Calculated properties

BEEF-vdW predicts that orthorhombic copper mercury tin telluride (Cu2HgSnTe4) (Fmm2, No. 42) has a volume of 32 Å³ per atom.
r2SCAN gives Nb2AuC (P63/mmc) (+1% biaxial strain in the (11-20) plane) a strain normal to the (11-20) plane of -0.885 %.
HSE06 gives orthorhombic KLiSeO4 (Imm2, No. 44) (Imm2-type ordering) (remark: doubtful: it includes the strain energy of another functional's geometry) a formation energy of -1.1 eV per atom.
r²SCAN+rVV10 gives rhombohedral tin telluride (Sn2Te3) (R-3m, No. 166) (+2.4% biaxial strain parallel to (0001)) (remark: doubtful) an energy relative to the unstrained cell of 6.090 meV/atom.
r2SCAN predicts that rhombohedral yttrium scandium nitride (YSc4N5) (R-3m, No. 166) has a theoretical smallest direct gap of 1.183 eV.
HISS gives tetragonal Fe-Co-Pd compound Fe4CoPd3 (P4/mmm, No. 123) a theoretical band gap of 0.0 eV.
r2SCAN predicts that cubic Hf-Pt compound Hf3Pt (Pm-3n, No. 223) has a density of states within about 0.2 eV of the Fermi level of 1.067 states/eV per atom.
HSE06 predicts that trigonal Ga3Y4BN8 (P3m1, No. 156) has a theoretical band gap of 1.3 eV.
HSE06 gives tetragonal W-Ti compound WTi8 (I4/mmm, No. 139) (at the lattice parameters of WMo8) a theoretical band gap of 0.0 eV.
r2SCAN predicts that monoclinic lutetium molybdenum oxide (LuMoO4) (C2/c, No. 15) has a volume of 12 Å³ per atom.
r2SCAN predicts that hexagonal cesium sodium phosphide (Cs2NaP) (P63/mmc, No. 194) (at the lattice parameters of Rb2NaP) has a shear modulus (Hill average) of 11.85 GPa, a Young's modulus (Hill average) of 30.85 GPa, an elastic constant C11 of 39.29 GPa, an elastic constant C12 of 20.28 GPa and an elastic constant C13 of 18.19 GPa.
PBEsol gives trigonal ZrTaCSn (P3m1, No. 156) (P3m1 chemical order, 17% hetero-pairs) (remark: doubtful) an energy relative to the P-3m1 order of 4.379 meV/atom.